First-principles data

| Formula | Symmetry | System | Theory | Remark | WF [eV] |
|---|---|---|---|---|---|
| molybdenum(IV) oxide (MoO₂) | - | (110) film, about 10 Å thick, with S for the outermost O | DFT (r2SCAN) | - | 5.18 |
| rhombohedral Hf₂GaN | R3̄m | (112̄0) slab, 9.5 Å film | r²SCAN+SOC | - | 3.39 |
| orthorhombic CuZn₂Al | Pmmn | (100) slab, 6.4 Å film | DFT (r2SCAN) | doubtful | 4.57 |
| CaIrO3 | Cmcm | (110) surface, 6.0 Å film | DFT (PBEsol) | - | 4.53 |
| rhombohedral Ag₃Cu₂Al₃ | R3m | (112̄0) slab, 5.7 Å film | DFT (LDA) | - | 4.46 |
| Ag4Cu | Cmcm | (100) surface, 4.0 Å film | DFT (PBEsol) | - | 4.60 |
| orthorhombic Ti₃MoSi₄ | Cmc2₁ | (110) slab, 11.7 Å film | DFT (PBEsol) | - | 4.60 |
| trigonal PdAuSb₂ | P3̄m1 | (101̄0) slab, 11.1 Å film | r²SCAN+SOC | - | 4.65 |
| YPtAu2 | I4/mmm | (100) surface, 4.1 Å film | DFT (r2SCAN) | - | 4.02 |
| tetragonal Pt₅Au₄ | I4/mmm | (110) slab, 12.0 Å film | DFT (r2SCAN) | - | 5.53 |
| tetragonal WRu₄Al₃ | I4/mmm | (100) slab, 4.2 Å film | DFT (r2SCAN) | - | 4.78 |
| orthorhombic Y₂Ge₅ | Pmmn | (100) slab, 5.8 Å film | DFT (r2SCAN) | - | 3.87 |
| HfZrAg2 | - | (110) film, about 7 Å thick, with Lu for the outermost Zr | mBEEF | - | 4.04 |
| tetragonal ScAlGe | P4/nmm | (100) slab, 15.4 Å film | DFT (LDA) | - | 4.04 |
| tetragonal Ti₂NbPd | P4/mmm | (110) slab, 11.2 Å film | hybrid DFT (HSE06) | - | 4.21 |
| orthorhombic BaPtIn₂ | Cmcm | (110) slab, 8.4 Å film | DFT (r2SCAN) | - | 3.49 |
| hexagonal MnCuGa | P6̄m2 | (112̄0) slab, 8.1 Å film | DFT (PBEsol) | - | 4.65 |
| FeGaGe | Fddd | (010) surface, 6.4 Å film | DFT (r2SCAN) | - | 4.15 |
| cubic LiMgPtSb | F4̄3m | (110) slab, 9.1 Å film | DFT (r2SCAN) | - | 2.48 |
| orthorhombic HfV₂P | Cmcm | (100) slab, 6.7 Å film | HISS | - | 3.42 |
| MgRh₂ | - | (10-10) film, about 13 Å thick, with Al for the outermost Mg | DFT (r2SCAN) | - | 4.55 |
| hexagonal Sc₂TiB₆ | P6/mmm | (101̄0) slab, 18.5 Å film | BLYP | - | 3.45 |
| tetragonal Zr₅TiZn₄ | P4/mmm | (110) slab, 4.6 Å film | optB88-vdW | - | 4.07 |
| tetragonal praseodymium(III) arsenate (PrAsO₄) | I4₁/a | (001) slab, 5.7 Å film | DFT (PBEsol) | - | 4.72 |